Computed values

Formula  Space group  System  Theory  Remark  Result
gallium nitride (GaN)  -  $\mathrm{Fe_{Ga}}$-$\mathrm{Ca_{Ga}}$ complex, charge 0, spin 2, about Cs symmetry, nucleus: Ca with 4 N at 2.21 to 2.28 Å, part of the defect, 3.15 Å from the atom with the most spin  DD-PBE0 on HSE06 geometries  -  ⁴³Ca quadrupolar coupling constant C$_Q$ -1.74 MHz; spin density integrated over the atom's Voronoi cell -0.002 electrons
α-alumina  -  $\mathrm{Cl_{O}}$-$\mathrm{Ca_{Al}}$ complex, charge +2, spin 1, about C1 symmetry, nucleus: Ca with 7 O at 2.09 to 2.84 Å and 1 Cl at 2.50 Å, part of the defect, 4.04 Å from the atom with the most spin  r²SCAN on HSE06 geometries  -  ⁴³Ca quadrupolar coupling constant C$_Q$ -3.91 MHz; spin density integrated over the atom's Voronoi cell 0.031 electrons
monoclinic zirconia  -  $\mathrm{Cl_{O}}$-$\mathrm{Ca_{Zr}}$ complex, charge 0, spin 1/2, on the O site with 3 Zr at a mean 2.09 Å, about C1 symmetry, nucleus: Ca with 6 O at 2.17 to 2.44 Å and 1 Cl at 2.59 Å, part of the defect, 2.31 Å from the atom with the most spin  HSE06  this charge is never the stable one  ⁴³Ca quadrupolar coupling constant C$_Q$ -2.08 MHz; η$_Q$ 0.61; spin density integrated over the atom's Voronoi cell -0.002 electrons; net s-electron spin within the atom's projector augmented-wave sphere -0.001 electrons; d-projected spin magnetization within the atom's PAW sphere -0.001 electrons
β-gallium oxide  No. 12  $\mathrm{In_{Ga}}$-$\mathrm{Ca_{Ga}}$ complex, charge 0, spin 1/2, on the Ga site with 6 O at a mean 2.00 Å and the Ga site with 6 O at a mean 2.00 Å, about C1 symmetry, nucleus: Ca with 6 O at 2.14 to 2.32 Å, part of the defect, 2.32 Å from the atom with the most spin  HSE06  -  ⁴³Ca quadrupolar coupling constant C$_Q$ -4.09 MHz; η$_Q$ 0.45; spin density integrated over the atom's Voronoi cell -0.001 electrons; net s-electron spin within the atom's projector augmented-wave sphere -0.001 electrons; d-projected spin magnetization within the atom's PAW sphere -0.002 electrons